First-principles data

1. polar orthorhombic (Pca21) Hf₀.₅Zr₀.₅O₂ with Ca on 6.25% of the cation sites and compensating vacancies on 3.12% of the O sites, in-plane lattice fixed to the polar phase's (001) plane at +2% biaxial strain, most stable orientation of this phase, one Hf₁₅Zr₁₅Ca₂O₆₂ special quasirandom structure: r2SCAN+rVV10 effective CN of Ca 5.9, average bond length of Ca 2.323 Å, effective CN of Hf 6.5, average bond length of Hf 2.132 Å, effective CN of Zr 6.4, average bond length of Zr 2.144 Å